| Compound | Symmetry | System | Functional | Remark | Result |
|---|---|---|---|---|---|
| ScAlO3 | R3c | - | DFT (PBEsol) | - | heat of formation -3.34 eV atom⁻¹ |
| TiSnSe4 | P2/m | Bi substituting for Sn, 1 in 4 | PET-OMat-S (machine-learned potential) | doubtful: it includes the strain energy of another functional's geometry | substitutional energy 0.42 eV |
| ordered AlP<sub>0.25</sub>As<sub>0.5</sub>Sb<sub>0.25</sub> | Cmmm, orthorhombic | - | PET-OMat-S (machine-learned potential) | - | heat of formation -0.15 eV atom⁻¹ |
| tungsten digermanide | I4/mmm, tetragonal | (001) face, thickness t = 8.2 Å | PW91 | doubtful: it includes the strain energy of another functional's geometry | surface energy γ 1.34 J/m^2 |
| LiMg<sub>2</sub>Sn | Cm, monoclinic | (010) face, thickness t = 5.0 Å | DFT (PBEsol) | - | work function 3.09 eV |
| Co<sub>3</sub>Pd | Imm2, orthorhombic | (100) face, thickness t = 3.9 Å | DFT (PBE) | - | work function 4.29 eV |
| InGa3AlP5 | R3m | - | PET-OMat-S (machine-learned potential) | - | bulk modulus B 72 GPa |
| ordered Ba<sub>0.5</sub>Sr<sub>0.5</sub>Ti<sub>0.5</sub>Zr<sub>0.5</sub>O<sub>3</sub> | Pmmm, orthorhombic | - | DFT (PBE) | - | electron band mass 0.61 m₀ |
| ordered Ge<sub>0.125</sub>Si<sub>0.875</sub> | Pm, monoclinic | neutral vacancy on the Ge sublattice, calculated in a cell of 32 atoms | DFT-LDA | doubtful | net spin magnetization integrated over the cell 0.260 μ_B; largest atomic spin magnetic moment 0.078 μ_B |
| HfWCN | P3m1, trigonal | substitutional Zr on the Hf site, 1 of 9 replaced | r2SCAN meta-GGA | - | substitutional energy 0.13 eV |
| cesium oxide | Pnnm, orthorhombic | (001) face, thickness t = 10.5 Å | PBEsol+D3(BJ) | doubtful: it includes the strain energy of another functional's geometry | surface energy γ 0.48 J/m^2 |
| Cu2AgTaSe4 | P-42m | - | DFT (PBEsol) | - | atomic volume 23.8 Å³ per atom |
| ordered Mg<sub>0.25</sub>Zn<sub>0.75</sub>O | P3m1, trigonal | (11-20) face, thickness t = 8.1 Å | vdW-DF-C09 | - | electron affinity (EA) 4.08 eV |
| rock-salt InN | Fm-3m | O substituting for N, 12.5% O | DFT (PBE) | - | unit-cell parameter a 4.743 Å; average nearest-neighbor distance at the 6-coordinate dopant site 2.408 Å; atomic volume change ΔΩ/Ω<sub>0</sub> 2.250 % |
| ordered Ba<sub>0.5</sub>Sr<sub>0.5</sub>TiO<sub>3</sub> | Amm2, orthorhombic | substitutional Ta on the Ti site, 1 of 6 replaced | DFT (PBE) | doubtful: it includes the strain energy of another functional's geometry | substitutional energy 0.61 eV |
| Ag3Cu3N2 | P-4m2 | Mg substituting for Ag (site 2 of 2), 1 in 12 | SevenNet-0 (machine-learned potential) | - | substitutional energy -1.68 eV |
| HfZr2SnO8 | P-1 | - | SevenNet-l3i5 (machine-learned potential) | - | bulk modulus B 196 GPa |
| alpha-gallium phosphate | P3<sub>1</sub>21, trigonal | - | DFT (PBEsol) | doubtful | direction-averaged hole mass m<sub>h</sub> (harmonic mean) 7.654 m₀ |
| ordered Hf<sub>0.5</sub>Ti<sub>0.5</sub>Se<sub>2</sub> | P-3m1, trigonal | substitutional Sb on the Ti site, 1 of 4 replaced | DFT-LDA | doubtful: it includes the strain energy of another functional's geometry | substitutional energy 3.22 eV |
| L21 VCo<sub>2</sub>Sn | - | (110) face, thickness t = 4.2 Å | DFT (PBEsol) | - | work function 4.69 eV |
| CoNiSi<sub>2</sub> | Pmc2<sub>1</sub>, orthorhombic | (010) face, thickness t = 5.7 Å | r2SCAN meta-GGA | - | work function 4.31 eV |
| ordered In<sub>0.25</sub>Ga<sub>0.75</sub>Se | P2<sub>1</sub>/m, monoclinic | two-dimensional structure, layer count 3 | HSE06@PBE | doubtful | electron affinity (EA) 3.90 eV |
| InGaAlAs3 | - | (010) film, about 10 Å thick ({100} on the underlying tetragonal axes), with P for the outermost As | HSE06@PBE | - | E<sub>vac</sub> − E<sub>VBM</sub> 5.48 eV |
| RuPdSi<sub>4</sub> | R-3m, rhombohedral | substitutional In on the Si site (10-fold site), 1 of 16 replaced | revTPSS | - | electronic DOS in a window of about ±0.4 eV centered on the Fermi energy 0.394 states/eV per atom |